Ge(100)-(2×1), with one OH and one H on each dimer, and every OH on the same side of the row, after replacing 1.6 OH per nm² by Cl (1.28 nm² cell) was studied in RPBE//r²SCAN+rVV10 (remark: r2SCAN+rVV10 missed its lab check on level shifts), where its shift of the vacuum level from the unmodified surface (against the potential deep in the slab) equals 0.57 eV.